Ni2Mn (I4/mmm, #139), (110) face, 9.3 Å film
functional: GGA-PBE
surface formation energy: 1.9 J/m²

Mg2Ge3O8 (C2/m), (100) surface, 9.7 Å film
functional: PBE+D3(BJ)
remark: doubtful: it includes the strain energy of another functional's geometry
surface formation energy: 1.3 J/m²

AuPt (P-6m2, #187), (11-20) face, 7.0 Å film
functional: WC
remark: doubtful: it includes the strain energy of another functional's geometry
surface formation energy: 1.8 J/m²

Zn4CdS5 (I-4m2, #119), (100) face, 5.9 Å film
functional: LDA
remark: doubtful: it includes the strain energy of another functional's geometry
surface formation energy: 0.7 J/m²

AuCu3-type In3Y (Pm-3m, #221), (111) face, 5.4 Å film
functional: GGA-PBE
surface formation energy: 0.7 J/m²

Cd3SeTe2 (Imm2, #44), (010) face, 20.6 Å film
functional: r2SCAN+D4
remark: doubtful: it includes the strain energy of another functional's geometry
surface formation energy: 0.3 J/m²

HfTaSi2 (R-3m), (11-20) surface, 5.5 Å film
functional: GGA-PBE
remark: doubtful: it includes the strain energy of another functional's geometry
surface formation energy: 2.0 J/m²

wurtzite lithium chloride, (11-20) face, 7.9 Å film
functional: GGA-PBE
surface formation energy: 0.2 J/m²

ε-indium sulfide, (0001) face, 11.9 Å film
functional: LDA
remark: doubtful: it includes the strain energy of another functional's geometry
surface formation energy: 0.3 J/m²

PdCo2 (Immm, #71), (100) face, 5.2 Å film
functional: GGA-PBEsol
surface formation energy: 2.3 J/m²

α-manganese telluride, (10-10) face, 11.0 Å film
functional: PET-OMat-S (machine-learned potential)
remark: not the ground state
surface formation energy: 0.4 J/m²

B1 magnesium oxide, (001) face, 6.3 Å film
functional: GGA-PBE
remark: doubtful: it includes the strain energy of another functional's geometry
surface formation energy: 0.8 J/m²
experiment: surface energy = 1.15 J/m² (rock-salt, (001) face)

hcp Ni (P63/mmc), (0001) surface, 10.2 Å film
functional: SevenNet-0 (machine-learned potential)
surface formation energy: 1.7 J/m²
experiment: Ni (Fm-3m): mean surface energy = 2.28 J/m²

Ti2PdZn (P4mm), (110) surface, 6.8 Å film
functional: GGA-PBE
surface formation energy: 1.7 J/m²

Heusler LuCu2In (Fm-3m), (110) surface, 9.3 Å film
functional: PET-MAD-S 1.6 (machine-learned potential)
surface formation energy: 1.4 J/m²

Ru3Cu (Pm-3m, #221), (111) face, 4.3 Å film
functional: GGA-PBE
remark: doubtful: it includes the strain energy of another functional's geometry
surface formation energy: 1.6 J/m²